DFT results

compound  system  method  remark  result
polar orthorhombic (Pca21) ZrO2 with Al on 12.5% of the cation sites and compensating vacancies on 3.12% of the O sites, with the dopants filling adjacent cation planes in turn, normal to the polar phase's c axis  stress-free, Zr28Al4O62 cell  DFT-HSE06  the polar phase is strongly distorted  mean strain-clamped static permittivity, electronic plus ionic 26.2; ε_aa(0) at fixed strain, a being the long axis 20.0; static dielectric constant along b at fixed strain 27.6; ε_c at fixed strain (static, polar axis) 31.0
charge-compensated Nd-doped tetragonal ZrO2 (P42/nmc) with Nd on 6.25% of cation sites and vacancies on 1.56% of O sites  coherent with the (001) plane of the polar phase at 0% biaxial strain, in its own most stable orientation, one SQS supercell (Zr30Nd2O63)  r²SCAN+rVV10  this method missed its lab check  mean strain-clamped static permittivity, electronic plus ionic 43.8; static permittivity normal to the film at fixed strain, with its fourfold axis in the film's plane 52.8; smallest eigenvalue of the static ε_r tensor at zero strain change 20.7; middle principal static relative permittivity at fixed strain 48.0; highest principal static k value at fixed strain 62.5
monoclinic P21/c Hf0.25Zr0.75O2 with 6.25% cation-site Mg doping and 3.12% of O sites vacant for charge compensation  no applied stress, one SQS realization with cell contents Zr23Hf7Mg2O62  DFT (LDA)  -  mean strain-clamped static permittivity, electronic plus ionic 18.1; smallest eigenvalue of the static ε_r tensor at zero strain change 15.6; middle principal static relative permittivity at fixed strain 18.8; highest principal static k value at fixed strain 19.8
polar orthorhombic (Pca21) Hf0.5Zr0.5O2 with Al on 6.25% of the cation sites and H on 3.12% of the anion sites  stress-free, one quasi-random Hf15Zr15Al2O62H2 cell  r²SCAN+rVV10  -  mean strain-clamped static permittivity, electronic plus ionic 23.2; ε_aa(0) at fixed strain, a being the long axis 19.5; static dielectric constant along b at fixed strain 24.7; ε_c at fixed strain (static, polar axis) 25.5
tetragonal (P42/nmc) HfO2 with Sc on 3.12% of the cation sites and V on 3.12% of the cation sites  stress-free, one quasi-random Hf30ScVO64 cell  DFT-PBEsol  the same calculation in r2SCAN+rVV10 missed its lab check; the cell is held, and may deform if free; linear only in small fields; functionals disagree widely  mean strain-clamped static permittivity, electronic plus ionic 67.9; smallest eigenvalue of the static ε_r tensor at zero strain change 20.6; middle principal static relative permittivity at fixed strain 71.9; highest principal static k value at fixed strain 111.3
polar orthorhombic (Pca21) HfO2 with Mg on 6.25% of the cation sites and compensating vacancies on 3.12% of the O sites  (111) film at -2% biaxial strain, one quasi-random Hf30Mg2O62 cell  DFT-PBEsol  not checked against measurements  mean strain-clamped static permittivity, electronic plus ionic 21.4; clamped out-of-plane dielectric constant of the film (static) 23.4; mean electronic dielectric constant 4.99; ε_aa(0) at fixed strain, a being the long axis 18.7; static dielectric constant along b at fixed strain 22.0; ε_c at fixed strain (static, polar axis) 23.6
La- and V-codoped o-HfO2 (Pca2₁), La at 9.38% and V at 9.38% of the cation sublattice  no applied stress, one SQS realization with cell contents Hf26La3V3O64  r²SCAN+rVV10  the polar phase is strongly distorted  mean strain-clamped static permittivity, electronic plus ionic 29.2; ε_aa(0) at fixed strain, a being the long axis 22.4; static dielectric constant along b at fixed strain 29.6; ε_c at fixed strain (static, polar axis) 35.6
rutile TiO2 with 3 Ta for Ti and 1 Li for Ti in 16 formula units  lowest arrangement found, stress-free, space group Cm, the ideal rutile cell's axes a ≤ b, single domain at 0 K and fixed strain  DFT-PBEsol  the same calculation in r2SCAN+rVV10 missed its lab check; the rutile cell can't hold a distortion that may lower it; functionals disagree on how polar it is; the cell is polar, so this may be a frozen ferroelectric's response; undoped rutile TiO2 comes out much too soft  mean static relative permittivity 221; zero-frequency relative permittivity along a 229; b-axis static dielectric constant 229; c-axis static dielectric constant 206
polar orthorhombic (Pca21) Hf0.5Zr0.5O2 with Li on 6.25% of the cation sites and compensating vacancies on 4.69% of the O sites  stress-free, one quasi-random Hf15Zr15Li2O61 cell  DFT-HSE06  the polar phase is strongly distorted; linear only in small fields  mean strain-clamped static permittivity, electronic plus ionic 26.6; ε_aa(0) at fixed strain, a being the long axis 20.1; static dielectric constant along b at fixed strain 24.9; ε_c at fixed strain (static, polar axis) 34.9
perovskite CaTiO3 with 1 Ca replaced by Sr and 1 Ti by Zr in a supercell of 8 formula units  single quasirandom supercell, lattice fixed at its zero-stress parameters, P1 symmetry, a ≤ b ≤ c in pseudocubic notation, single-domain state at 0 K  DFT-PBEsol  the same calculation in r2SCAN+rVV10 missed its lab check; the perovskite cell's tilts and polarity may come from its cation order; the cell is polar, so this may be a frozen ferroelectric's response; r2SCAN+rVV10 overestimates undoped CaTiO3's permittivity  mean static relative permittivity 135; zero-frequency relative permittivity along a 164; b-axis static dielectric constant 137; c-axis static dielectric constant 105
perovskite SrZrO3 with 1 La for Sr and 1 Na for Sr in 8 formula units  lowest arrangement found, stress-free, space group Pm, pseudocubic axes a ≤ b ≤ c, single domain at 0 K and fixed strain  DFT (LDA)  the same calculation in r2SCAN+rVV10 missed its lab check; the cell is polar, so this may be a frozen ferroelectric's response  mean static relative permittivity 33.3; zero-frequency relative permittivity along a 32.9; b-axis static dielectric constant 33.2; c-axis static dielectric constant 33.6
perovskite BaTiO3 with 1 Sc for Ti and 1 Nb for Ti in 8 formula units  lowest arrangement found, stress-free, space group Cm, pseudocubic axes a ≤ b ≤ c, single domain at 0 K and fixed strain  DFT-PBEsol  the same calculation in r2SCAN+rVV10 missed its lab check; the cell is polar, so this may be a frozen ferroelectric's response  mean static relative permittivity 65.6; zero-frequency relative permittivity along a 81.4; b-axis static dielectric constant 81.4; c-axis static dielectric constant 34.0
polar orthorhombic (Pca21) ZrO2 with La on 3.12% of the cation sites and H on 1.56% of the anion sites  no applied stress, one SQS realization with cell contents Zr31LaO63H  r²SCAN+rVV10  -  mean strain-clamped static permittivity, electronic plus ionic 25.1; ε_aa(0) at fixed strain, a being the long axis 21.5; static dielectric constant along b at fixed strain 26.8; ε_c at fixed strain (static, polar axis) 27.2
charge-compensated Pr-doped tetragonal HfO2 (P42/nmc) with Pr on 18.8% of cation sites and vacancies on 4.69% of O sites  no applied stress, one SQS realization with cell contents Hf26Pr6O61  DFT-r2SCAN  the same calculation in r2SCAN+rVV10 missed its lab check; the tetragonal cell is distorted, and is tetragonal only on average; nearer to cubic than to tetragonal  mean strain-clamped static permittivity, electronic plus ionic 28.0; smallest eigenvalue of the static ε_r tensor at zero strain change 24.6; middle principal static relative permittivity at fixed strain 26.8; highest principal static k value at fixed strain 32.6
tetragonal (P42/nmc) ZrO2 with Se on 3.12% of the anion sites  stress-free, Zr32O62Se2 cell  DFT (LDA)  the same calculation in r2SCAN+rVV10 missed its lab check; the tetragonal cell is distorted, and is tetragonal only on average; the cell is held, and may deform if free  mean strain-clamped static permittivity, electronic plus ionic 46.0; smallest eigenvalue of the static ε_r tensor at zero strain change 21.7; middle principal static relative permittivity at fixed strain 44.0; highest principal static k value at fixed strain 72.2
charge-compensated Ba-doped tetragonal HfO2 (P42/nmc) with Ba on 6.25% of cation sites and vacancies on 3.12% of O sites  coherent with the (111) plane of the polar phase at 0% biaxial strain, in its own most stable orientation, one SQS supercell (Hf30Ba2O62)  r²SCAN+rVV10  this method missed its lab check; the tetragonal cell is distorted, and is tetragonal only on average  mean strain-clamped static permittivity, electronic plus ionic 28.1; strain-clamped static relative permittivity normal to the film, c axis at about 55° to the normal 28.4; smallest eigenvalue of the static ε_r tensor at zero strain change 22.6; middle principal static relative permittivity at fixed strain 28.8; highest principal static k value at fixed strain 33.0
GdScO3 perovskite  coherent (111) film at -2% biaxial strain, one P21/c domain, pseudocubic axes a, b, c from shortest to longest, 0 K, strain held constant  DFT-PBEsol  not checked against measurements  mean static relative permittivity 25.4; static dielectric constant ε_s normal to the film plane 26.0; zero-frequency relative permittivity along a 27.4; b-axis static dielectric constant 24.5; c-axis static dielectric constant 24.5
polar Pca2₁ phase of ZrO2 with 12.5 cat.% Sc and compensating vacancies on 3.12% of O sites  (001) film, biaxial strain ε = 0%, one quasi-random cation arrangement in a Zr28Sc4O62 cell  r²SCAN+rVV10  not checked against measurements  mean strain-clamped static permittivity, electronic plus ionic 31.2; clamped out-of-plane dielectric constant of the film (static) 45.3; mean electronic dielectric constant 4.94; ε_aa(0) at fixed strain, a being the long axis 21.3; static dielectric constant along b at fixed strain 26.9; ε_c at fixed strain (static, polar axis) 45.3